{"formula": "V_O+NH near the interface of amorphous HfO2 on amorphous In2O3", "case": "2.4 Å into the a-In2O3 from interface 1", "xc": "HSE06 hybrid DFT", "remark": "one site in one model; the glass itself may hold the carrier; the passivant doesn't stay bonded at the defect; includes a wider rearrangement of the stack; this method missed its lab check", "Fermi level above the amorphous In2O3 VBM at which charge states +3 and +2 have equal formation energy [eV]": 1.74, "Fermi level above the amorphous In2O3 VBM at which charge states +2 and 0 have equal formation energy [eV]": 1.80}